First-principles data

DFT (r2SCAN) predicts that ZrO2 (space group Pca21) (-1% biaxial strain in the (001) plane) has a hole effective mass (harmonic mean over directions) of 1.995 m₀, a strain-induced change in total energy of 3.687 meV per atom and an average in-plane normal stress (+ tensile, − compressive) of -4.793 GPa.